Simulation summary

r2SCAN+rVV10 gives a single Si adatom on 1L-WSe₂ a distance to the nearest Se atom (at the easiest hop's saddle) of 2.47 Å, a height above the clean surface's outermost atom (at the easiest hop's saddle) of 1.90 Å, a Bader charge (at the easiest hop's saddle) of 0.44 e and a magnitude of its Hirshfeld spin moment (at the easiest hop's saddle) of 0.20 μB.
r²SCAN predicts that an added Y atom in a-Ru₅₀Zr₅₀ (initially placed in the largest voids and relaxed, averaged over sites) (remark: not checked against measurements; a learned potential made the glass) has a solution energy (against bulk Y) of 0.78 eV and a solution energy at the easiest hop's saddle (against bulk Y) of 2.29 eV.